crystal, symmetry, case, functional, remark, formation energy E_f [eV]
Hf3 Sc1 Zn8, P3m1, "neutral Sc-on-Hf antisite defect (next to 3 Hf, 1 Sc and 12 Zn), relative to the pure elements, supercell of 36 atoms", DFT (PBEsol), -, -0.3
Au1 Ba1 Ge1 In2, I4mm, "neutral In-on-Au antisite defect, relative to the pure elements, supercell of 25 atoms", BEEF-vdW, doubtful: it includes the strain energy of another functional's geometry, 1.2
As1 In6 N5, P3m1, "neutral N monovacancy (site 2 of 5), relative to the pure elements, supercell of 36 atoms", rVV10, doubtful: it includes the strain energy of another functional's geometry, 1.5
Pb8 Se3 Te5, P2/m, "neutral Se interstitial, relative to the pure elements, supercell of 32 atoms", HSE06 hybrid DFT, doubtful: it includes the strain energy of another functional's geometry, 1.6
NaAuO2, Cmcm, "neutral O interstitial, 48-atom cell, from the pure elements", DFT (PBEsol), -, 0.7
La3Pt3Ge, P-1, "neutral La vacancy (7-fold site), 28-atom cell, from the pure elements", r2SCAN meta-GGA, -, 3.3
Ga2 N7 Sc5, C2/m, "neutral N monovacancy (site 4 of 4), relative to the pure elements, supercell of 42 atoms", r2SCAN meta-GGA, -, 3.2
La1 Po1, Fm-3m, "neutral Po monovacancy, 32-atom supercell, Po-rich conditions", BEEF-vdW, doubtful: it includes the strain energy of another functional's geometry, 3.4